Computed values

[r2SCAN] cubic cadmium pyrotantalate (space group Fd-3m, cubic): wavenumber of the most intense infrared band = 311 cm^-1, band strength A of the most intense IR absorption = 6007 km/mol, total IR intensity = 17504 km/mol, highest infrared-active longitudinal optical mode frequency = 751 cm^-1
[r2SCAN] PrV2O6(IO3) (space group Pbcm), at 300 K: grain-interior phonon thermal conductivity parallel to a at 100 nm grain size = 1.3 W/mK, phonon thermal conductivity in the b direction inside one 100 nm grain = 1.1 W/mK, lattice thermal conductivity along the c axis within a single 100 nm grain = 2.9 W/mK